{"formula": "added antimony atom in sp²-hybridized amorphous BN", "case": "charge state q = +1, lowest-energy site per supercell, averaged over supercells", "xc": "DFT (r2SCAN)", "remark": "the glass is a bond-switching model; the guest binds to a flaw of the glass in some cells", "Sb Bader charge [e]": 1.10, "total spin moment of the cell [Bohr magnetons]": 0.0}
{"formula": "Ta₄N₃", "sg": "I4/mmm", "case": "antimony hopping between interstitial positions, ordered-vacancy NaCl-type structure", "xc": "DFT (r2SCAN)", "net Bader charge of the Sb atom in the transition state [e]": -0.48, "transition-state antimony magnetic moment [Bohr magnetons]": 0, "defect relaxation volume in the saddle-point configuration [Å^3]": 27.6, "shortest Sb–Ta separation in the transition-state geometry [Å]": 2.44, "shortest Sb–N separation in the transition-state geometry [Å]": 2.51}
{"formula": "clean Cu(111)", "case": "Sb atom (bonded to 3 Cu of the surface) of reacted SbI3 (split into Sb (on Cu) and 3 × I (on Cu)), coverage 1.14 × 10¹⁴ cm⁻²", "xc": "r²SCAN on r²SCAN+rVV10 geometries", "remark": "other products may be lower", "net Bader charge of the antimony atom in the ground state [e]": 0.09, "Bader charge on Sb in the core-hole state, including the charge of the hole [e]": -0.19, "Bader electrons gained by the adsorbate upon core-hole creation (overestimates the charge transfer)": 1.27}